First-principles data

Formula	Symmetry	Case	Functional	Remark	Electron effective mass m* [m_0]
3R-WS2	-	atomically thin sheet, layer count 3	optB88-vdW	-	0.33
LaYCl6	P-6	-	DFT-PBEsol	-	2.42
cubic InB3N4	P-43m	-	r2SCAN+D3(BJ)	-	0.84
rhombohedral BeSnAs2	R3m	-	SCAN	doubtful: the gap is so narrow that the bands may be inverted	0.03